{"formula": "CH3 added to a Si dangling bond backed by two N and one O, near the interface between Si4O5N2 and the (001) face of Si", "case": "1.9 Å into the a-Si4O5N2 from interface 1", "xc": "DFT-r2SCAN", "remark": "one site in one model; this method missed its lab check", "C-H bond length (charge state 0) [Å]": 1.093, "harmonic C-H stretch wavenumber (charge state 0) [cm-1]": 3072, "anharmonic C-H stretch wavenumber (charge state 0) [cm-1]": 2958, "harmonic C-D stretch wavenumber (charge state 0) [cm-1]": 2256, "anharmonic C-D stretch wavenumber (charge state 0) [cm-1]": 2194}